First-principles data

We ran PET-OMAD-S (machine-learned potential) on ordered Mg₀.₅Cd₀.₅S (P3m1) (under biaxial strain of -1% in the (10-10) plane) and found that its cell volume per atom is 23.4 Å³ per atom.

We ran TM on OsO₃ (osmium trioxide) (P6/mmm) and found that its cell volume per atom is 10.6 Å³ per atom.